Calculated properties

Within DFT (PBEsol), MnS (manganese monosulfide) in No. 166 ((0001) plane strained biaxially by +3.6%, remaining dimensions unchanged) is found to have a magnetization M of 0.00 μB per atom.

AuSb2 in Fm-3m was studied in r2SCAN meta-GGA, where its c11 equals 89.93 GPa, its c12 equals 73.55 GPa and its c44 equals -10.06 GPa.

Within PBE+D3(BJ), ordered AlTe₀.₂₅Se₀.₅S₀.₂₅ in No. 156 is found to have a calculated band gap of 0.62 eV.

CsNO in Amm2 was studied in MACE-MPA-0 (machine-learned potential) (remark: doubtful: it relaxed to a cell whose proportions differ from the given one's by over 8%), where its lowest zone-centre optic mode frequency (negative when imaginary) equals 44.84 cm⁻¹.

Within r2SCAN meta-GGA, SiGeP₂O in No. 4 (under biaxial strain of +0.5% in the (010) plane) is found to have an atomic volume of 19.3 Å3/atom.

Within PW91, CaIn2BiP in P63mc is found to have a DOS near EF (about ±0.2 eV) of 0.107 states/eV per atom.

Within DFT-LDA, Fe2Au3Ni3 in Pmmm is found to have a magnetization M of 0.98 μB per atom.

wurtzite silicon carbide (B4-type starting model) was studied in PET-OMat-S (machine-learned potential), where its structural energy difference relative to the C2 form equals -704.2 meV per atom.